DFT results

## F6 Hf1 Na2 [P3̄1m]
r2SCAN results
volume per atom: 14 A^3/atom

## Ag1 Cu1 I4 Mg1 [Aem2]
PET-OMat-S (machine-learned potential) results
volume per atom: 36 A^3/atom

## NdIrP [I41md]
r2SCAN results
DOS within ~0.2 eV of EF: 0.587 states/eV per atom
spin polarisation in the vicinity of the Fermi level: 12.65 %
maximum atom-resolved spin moment: 2.763 μB

## Nb2Ni [Fmmm]
PET-OMat-S (machine-learned potential) results
volume per atom: 16 A^3/atom

## Be1 Hg3 S4 [P4̄3m]
r2SCAN results
enthalpy of formation: -0.4 eV/atom

## Co6 Ta1 W1 [Pmm2], +1% biaxial strain in the (001) plane
PBEsol results
volume per atom: 12 A^3/atom

## Al2 Ba1 Hf2 O8 [P3̄]
SevenNet-l3i5 (machine-learned potential) results
C44: 20.42 GPa
Hill-averaged Poisson ratio: 0.327
isotropic aggregate VP: 4.479 km/s
polycrystalline transverse sound velocity: 2.272 km/s
Debye temperature from elastic constants: 288.5 K

## Cs2Mg2Zn6As3P3 [C2], C2 order with 67% unlike pairs
PBEsol results
energy relative to the C2 ordering with 73% unlike pairs: -0.080 meV atom⁻¹